DFT results

Task: estimate the r2SCAN result for a (110)-oriented surface of orthorhombic NiO2F (space group No. 20) (4.0 Å slab).
Answer: net spin moment 0.2 μB/atom

Q: What does r2SCAN give for the (11-20) surface of YScPd2Ga2 (space group P-3m1) (6.6 Å film)?
A: The E_vac − EF is 4.0 eV.

Q: What does PBEsol give for a (001)-cut slab of Ag4Cu5 intermetallic (≈12-Å-thick layer, film plane {531} in the underlying cubic frame)?
A: The unit-cell parameter a is 4.620 Å, the lattice constant b is 4.697 Å, the average nearest-neighbor distance is 2.538 Å and the vertical distance between the top and bottom atoms is 10.61 Å.

Q: What does r2SCAN give for monoclinic ordered Zr0.75Ti0.25CoGe (space group No. 8)?
A: The ΔHf is -0.6 eV atom⁻¹.